DFT results

With r2SCAN+rVV10, we obtain for a surface O atom (bonded to 5 Mg, and to B of the adsorbate; 0.3 Å above the adsorbate-free surface's top heavy atom) beside reacted B2H6 (rearranged) on clean MgO(100) surface (at a coverage of 0.71/nm²) (remark: other products may be lower) a shortest bond length O-Mg of 2.19 Å, a longest bond length O-Mg of 2.44 Å and a bond length O-B (to the adsorbate) of 1.46 Å.
With r2SCAN+rVV10, we obtain for the etch step H(g) → H (on the site's own Ge), with the surface's Ge-Si and Ge-Cl parted, and Si-Cl formed (the first reaction of H• near the Ge-Si back bond of (*Si)GeCl3; once the site has reacted with 2 Cl2) on Si0.5Ge0.5(100)-(2×1) with one Cl per dimer atom (1.22 nm² cell, Ge site starting with 2.17, 2.17 and 2.17 Å bonds to Cl and one 2.52 Å bond to Si) (remark: includes the strain of a crowded layer; one random arrangement of the alloy) a Ge-H distance at the transition state (a bond that the reaction forms) of 2.01 Å and a lower bound on the transition state's imaginary frequency of 304 cm-1.
Calculations on a surface O atom (bonded to 2 Ga, and to Hf of the adsorbate; 0.1 Å below the adsorbate-free surface's top heavy atom; one of 2 alike) beside intact adsorbed Hf(NMe2)4 on bare β-Ga2O3 (010) surface (at a coverage of 0.73/nm²) with r2SCAN ΔSCF on r2SCAN+rVV10 geometries (remark: its lab check passed, but had no case like this; the surface is metastable, as it has a lower form; partly dissociated, with a bond stretched by over 18%; a bond of the surface opens) yield a core-level O 1s binding energy (from the vacuum level of the adsorbate-free surface, calibrated to one measured line) of 536.32 eV, a core-level O 1s binding-energy shift (relative to the substrate's own line) of -0.02 eV, an initial-state part of the O 1s shift (relative to the substrate's own line) of 0.15 eV and a final-state (screening) part of the O 1s shift (relative to the substrate's own line) of -0.17 eV.
Calculations on the initial complex formed between SiCl(CH3)(OH)2 and H2O in the gas phase before protolytic cleavage to SiCl(OH)3 and CH4 (singlet state) with r2SCAN-D4//ωB97X-D3(BJ) (remark: not checked against measurements) yield an enthalpy at 298 K relative to the separated reactants of -29.8 kJ/mol.
Calculations on a Zn atom (bonded to 4 O; 2.48 Å from the defect) at interstitial H (charge -1; as a hydroxyl; nearest metals Zn at 2.3 Å, Zn at 2.4 Å, Zn at 2.5 Å, Zn at 2.5 Å and Zn at 2.5 Å) in amorphous In-Zn oxide (In:Zn = 1:3) with r²SCAN (remark: not checked against measurements; a learned potential made the glass; it may ionize in a larger cell; metals trap two of the electrons, and in HSE06 such forms are almost never as stable as charge +1; without the cell's charged background, about 0.2 eV higher per unit of positive charge; with the core hole its sign may differ) yield an initial-state Zn 1s binding-energy shift (relative to its element's mean in the defect-free film) of 0.33 eV and an initial-state Zn 1s binding-energy shift (relative to the same atom without the defect) of 0.11 eV.
With rev-vdW-DF2 on r2SCAN+rVV10 geometries, we obtain for the reaction Al-O + H2O → Al-OH + H-O of one molecule with one Al-O bond in LaAlO3 in the amorphous state (at a representative 1.78 Å Al–O bond, with the attacked Al coordinated by 4 O, and the leaving O by 2 Al and 1 La at 114° and 122° to that bond) (remark: not checked against measurements; a learned potential made the glass; other bonds change too; the search is unsure in glasses with a metal) an energy of the molecule beside the bond before it reacts (relative to the free gas and the empty glass) of -0.28 eV.
With r2SCAN ΔSCF on r2SCAN+rVV10 geometries, we obtain for a surface Si atom (bonded to O and 2 C, and to O of the adsorbate; 1.2 Å below the adsorbate-free surface's top heavy atom) beside reacted trifluoroacetylacetone (enol) (turned into C6H8F3O2 (with CH3 from the slab, on Si)) on silylated SiO2 (α-cristobalite, (101) face) with 2.4 –OSi(CH₃)₃ and 2.4 residual OH per nm² (at a coverage of 0.61/nm²) (remark: its lab check passed, but had no case like this; one of several forms of this termination; other products may be lower) a core-level Si 2p3/2 binding energy (from the vacuum level of the adsorbate-free surface, calibrated to one measured line) of 106.47 eV, a core-level Si 2p3/2 binding-energy shift (relative to the substrate's own line) of -1.37 eV, an initial-state part of the Si 2p3/2 shift (relative to the substrate's own line) of -1.12 eV and a final-state (screening) part of the Si 2p3/2 shift (relative to the substrate's own line) of -0.25 eV.
Calculations on a near-interface Si dangling bond backed by three Si, SiO2 on Si(001) (0.7 Å into the Si from interface 2, total charge +1, reaction: Si-H → bare Si + H in a nearby bond) with HISS (remark: one path at one site in one model; the products have a lower arrangement; the same calculation in HSE06 missed its lab check) yield an energy of the final state relative to the neutral passivated site alone and a hole at the valence edge of Si of 1.73 eV.
With RPBE, we obtain for Ta GB diffusion in fcc Rh (along the Σ7 (321)[-111] symmetric tilt GB) (remark: the same calculation in r2SCAN missed its lab check) an activation energy including any defect formation (along [-111]) of 1.77 eV, an activation energy including any defect formation (along [1-45]) of 1.88 eV, an activation energy in the easiest direction minus the bulk's of -1.69 eV and an activation energy in the easiest direction minus the bulk's, plus the segregation energy of -1.74 eV.
With ωB97X-D3(BJ), we obtain for the gas-phase oxidative addition Mo(EtCp)2 + H2 → MoH2(EtCp)2 a Hirshfeld charge on the Mo in the first reactant of 0.36 e, a H-H distance (reacting bond in the second reactant) of 0.76 Å and a H-H Mayer bond order (reacting bond in the second reactant) of 1.00.
Calculations on a free-standing Hf0.5Zr0.5O2 slab (parent phase: polar orthorhombic Pca21, orientation: (010), cation layers: 6) (polar c axis, layer-by-layer Hf/Zr ordering, 1 adsorbed HF per face per 27 Å² surface unit cell) with r2SCAN on r2SCAN+rVV10 geometries (remark: not checked against measurements; the bare film is only metastable) yield an energy change from the bare film (per HF taken up, negative if favorable) of -2.397 eV.
Calculations on an O atom (bonded to 1 In, 1 Ga and 2 Zn; 2.87 Å from the defect) at an O vacancy holding two H (charge 0; as two H on metals; the missing O was bonded to 3 In and 1 Zn; nearest metals In at 2.0 Å, Zn at 2.3 Å, In at 2.5 Å, In at 2.5 Å and Zn at 2.6 Å) in amorphous phase of In-Ga-Zn-O with 2:1:3 cation stoichiometry with r²SCAN (remark: not checked against measurements; a learned potential made the glass; with the core hole its sign may differ) yield an initial-state O 1s binding-energy shift (relative to its element's mean in the defect-free film) of 0.74 eV and an initial-state O 1s binding-energy shift (relative to the same atom without the defect) of 0.01 eV.
With HSE, we obtain for the Ca_Zr–F_O pair in monoclinic zirconia (space group P21/c) (charge 0, spin 1/2, on the O site with 3 Zr at a mean 2.09 Å, about C1 symmetry, nucleus: Zr with 7 O at 2.05 to 2.27 Å, 3.24 Å from the atom with the most spin) (remark: this charge is never the stable one; the isotropic part is numerically unsure by about 3 MHz; the isotropic part lacks core polarization) a principal ⁹¹Zr hyperfine value (smallest in size) of 3.40 MHz, a principal ⁹¹Zr hyperfine value (middle in size) of 3.53 MHz and a principal ⁹¹Zr hyperfine value (largest in size) of 3.80 MHz.
With GGA-PBEsol, we obtain for Cl substituting for Co at the coincidence interface of B20 CoSi(001) with Ru(0001) (one solute atom per 0.96 nm², matched at 5:15 surface cells, rotated by 11.6°, Ru strained by 2.5% and -1.4%) (remark: the same calculation in r2SCAN missed its lab check; an idealized interface, with no sites tried inside the Ru; the interface was relaxed in a higher electronic state; the conductor would break within itself first) a Rice-Wang change in the work of separation per solute atom (negative if embrittling) (solute on the CoSi fracture surface) of -4.41 eV.
Calculations on Ti_1 on W(211) with transition-state theory on r2SCAN+rVV10 with PBEsol's prefactor (remark: this method missed its lab check on barriers; the program warned about an electronic state; the slab's magnetism may be an artefact) yield a rate per path of hopping in the easiest direction (25 °C) of 1400 s⁻¹, a rate per path of hopping in the easiest direction (100 °C) of 110000 s⁻¹, a rate per path of hopping in the easiest direction (250 °C) of 1.6e+07 s⁻¹ and a rate per path of hopping in the easiest direction (400 °C) of 2.5e+08 s⁻¹.
With B3LYP-D4/C-PCM, we obtain for the aqueous reaction Si(OH)2F-OH + H2F3⁻ (Si–O bond scission) (3 added explicit waters, c(etchant) = 1 mol/L, along the associative path) (remark: this method missed its lab check) a Gibbs energy rise at 25 °C (between the two points that set ωB97M-V's barrier) of 35.9 kJ/mol.
Calculations on HCOOH adsorbate on Ir(111) with a preadsorbed Me-amd density of 2.5 nm⁻² (1.61 nm² cell, Me-amd: N,N'-dimethylacetamidinate) with RPBE//rev-vdW-DF2 (remark: the same calculation in rev-vdW-DF2 missed its lab check on clean surfaces) yield an adsorption energy (negative if bound) of -0.34 eV.
With RPBE//r2SCAN+rVV10, we obtain for the reaction HI(g) → I(surface) + 1/2 H2(g) on Au(100) surface carrying 8.9 adsorbed iodine atoms per nm², with no termination before adsorption (simulation cell with a 1.34 nm² cross-section parallel to the surface) (remark: r2SCAN+rVV10 missed its lab check; a rebuilt layer, which a real surface needn't reach) a mean reaction energy (from zero up to this coverage) of -0.30 eV.
Calculations on O_i in a-InGaZnO4 (quench rate 3 K/ps) (at a site where it rests at charge 0 as a peroxide ion, with O bonded to Ga at 2.01 Å, In at 2.19 Å, In at 2.30 Å, and O bonded to Zn at 1.96 Å, In at 2.42 Å) with r²SCAN (remark: a learned potential made the glass; not checked against measurements, and a related check on crystals missed; one site in one model) yield a transition level above valence band (0/-2) of 0.76 eV.
Calculations on the gas-phase dissociation TiCl3(dmae) → TiCl2(dmae) + Cl (dmae: 2-dimethylaminoethoxo) with ωB97M-V//ωB97X-D3(BJ) (remark: not checked against measurements) yield a bond dissociation energy at 0 K of 3.29 eV.
Calculations on an H atom (of a hydroxyl; nearest O at 0.965 and 2.47 Å; its O has Zn at 2.01 Å (which has 5 O), Zn at 2.15 Å (5 O), In at 2.19 Å (6 O)) at interstitial H (charge -1; as a hydroxyl; nearest metals Zn at 2.4 Å, In at 2.5 Å, Zn at 2.8 Å, Zn at 2.8 Å and Zn at 2.9 Å) in amorphous In-Zn-O with In:Zn = 2:1 with HSE06 on r2SCAN geometries (remark: such values missed their lab check, which had only other elements; a learned potential made the glass; it may ionize in a larger cell; metals trap two of the electrons, and in HSE06 such forms are almost never as stable as charge +1; includes a lasting rearrangement of the glass) yield a quadrupole coupling C_Q of ²H of 0.309 MHz and a field-gradient asymmetry η of 0.04.
With PBEsol ΔSCF on r2SCAN+rVV10 geometries, we obtain for an O atom (in O2Ru; bonded to Ru, and to Si of the surface) of reacted RuO4 (split into ClO2Ru (with Cl from the slab, on Si) and 2 × O (on Si)) on Cl-terminated Si(111) (one Cl per top-layer Si atom) (at a coverage of 0.87/nm²) (remark: its lab check passed, but had no case like this; other products may be lower; less sure, as electrons probably drifted into a level that the hole pulls down) a core-level O 1s binding energy (from the vacuum level of the adsorbate-free surface, calibrated to one measured line) of 536.63 eV.
Calculations on the Si_Hf–Y_Hf pair in m-hafnium oxide (charge 0, spin 1/2, about C1 symmetry, nucleus: Si with 5 O at 1.67 to 1.84 Å, part of the defect, 2.95 Å from the atom with the most spin) with PBEsol on HSE06 geometries (remark: a lower, rearranged state exists; the isotropic part lacks core polarization) yield an isotropic ²⁹Si hyperfine coupling a of 15.6 MHz and an axial ²⁹Si hyperfine coupling b (A∥ = a + 2b) of -0.37 MHz.
Calculations on Al(hfac)Cl adsorbed on Al/Cu-terminated θ-CuAl2(101) (hfac: hexafluoroacetylacetonate) with rev-vdW-DF2 yield a shortest bond from adsorbate Al to surface Cu of 2.37 Å, a shortest bond from adsorbate Al to surface Al of 2.92 Å, a shortest bond from adsorbate O to surface Al of 1.97 Å, a shortest bond from adsorbate C to surface Al of 2.14 Å, a Al-Cl bond length within the adsorbate of 2.11 Å and a longest Al-O bond length within the adsorbate of 1.86 Å.
Calculations on a Cl atom (bonded to 2 Zn of the surface) of reacted SiHCl3 (split into Cl2HSi (on O) and Cl (on Zn)) on fluorinated w-ZnO(10-10), 11.9 F nm⁻² (at a coverage of 0.75/nm²) with r2SCAN ΔSCF on r2SCAN+rVV10 geometries (remark: not checked against measurements; the surface is metastable, as it has a lower form; other products may be lower) yield a core-level Cl 2p3/2 binding-energy shift (relative to Cl bonded to Si in gaseous SiHCl3) of -0.96 eV, an initial-state part of the Cl 2p3/2 shift (relative to Cl bonded to Si in gaseous SiHCl3) of 0.37 eV and a final-state (screening) part of the Cl 2p3/2 shift (relative to Cl bonded to Si in gaseous SiHCl3) of -1.33 eV.
Calculations on a shorted capacitor of polar (Pca21) Hf0.5Zr0.5O2 (001) between RuAl(110) electrodes (8 cation planes thick, ordered alloy, CsCl-type RuAl strained to fit the film, abrupt single-domain model, polarization counted from cubic fluorite, with 1/2 O removed and 1/2 F added for each outermost cation at its top interface, polarized away from the top interface) with LDA on r2SCAN+rVV10 geometries (remark: not checked against measurements) yield an out-of-plane electric field in the film (negative if it opposes the polarization) of 0.9 MV/cm.
Calculations on a Ga atom (neighbours O at 1.86, 1.90, 1.94, 2.07 and 2.08 Å; nearest metal Ga at 3.15 Å) in amorphous In-Ga-O with In:Ga = 2:1 (pristine, quenched model 4) with HSE06 ΔSCF on r2SCAN geometries (remark: not checked against measurements; a learned potential made the glass) yield a core-level Ga 2p binding-energy shift (relative to its element's mean in the defect-free film) of 0.44 eV.
With GGA-PBEsol, we obtain for a 6-atom niobium cluster adsorbed on θ-TaN(0001) whose next N sites are all filled by NH (remark: an idealized termination; the same calculation in r2SCAN+rVV10 missed its lab check; reactions weren't searched for, so a lower one may exist) an energy of a form that breaks surface bonds, relative to the lowest intact form of -11.38 eV.
Calculations on the band of the antisymmetric deformation of CH3 bonded to three Mo (2 modes per cell) at the reacting site after the step AlMe3 → AlMe2* + Me* on clean (110) surface of molybdenum (cell covering 1.1 square nanometres) with rev-vdW-DF2 (remark: such values missed their lab check in r2SCAN+rVV10; the product may have lower forms) yield a harmonic wavenumber (intensity-weighted mean) of 1268 cm-1.
Calculations on OH adsorbed on (110)-oriented, Al/Rh-terminated RhAl after prior adsorption of 3.0 AlCl per nm² (1.01 nm² of surface per periodic cell) with rev-vdW-DF2 (remark: this method missed its lab check on clean surfaces; the search may have missed a lower arrangement of the layer) yield a formation energy (against H2O(g) and H2(g)) of -0.64 eV and a change in adsorption energy from the clean surface (positive if weaker) of 0.04 eV.
Calculations on a Hf atom (bonded to 7 O at 2.04 to 2.29 Å; bonded to the added O; 3.1 Å into the amorphous HfO2 from the interface) at interstitial O (charge -2; 1.1 Å into the amorphous HfO2 from the interface) in a stack of amorphous HfO2 on amorphous SiO2 with PBEsol ΔSCF on HSE06 geometries (remark: atoms' shifts narrowly missed their lab check; one small model of the interface; the frozen core made Hf's shifts 21% too large in test molecules) yield a core-level Hf 4f binding-energy shift (relative to the mean line inside the amorphous HfO2 without the defect) of -0.19 eV, an initial-state part of the Hf 4f shift (relative to the mean line inside the amorphous HfO2 without the defect) of -0.21 eV and a final-state (screening) part of the Hf 4f shift (relative to the mean line inside the amorphous HfO2 without the defect) of 0.02 eV.
With rev-vdW-DF2, we obtain for the reaction Ru(CH2CHCH2)2(cod)* → Ru(CH2CHCH2)(CH2CCH2)(cod)* + H* on Ru(0001) precovered with 7.5 O per nm² (1.59 nm² cell, cod: 1,5-cyclooctadiene) (remark: this method missed its lab check on clean surfaces' barriers) an activation barrier from the adsorbed reactant of 0.97 eV.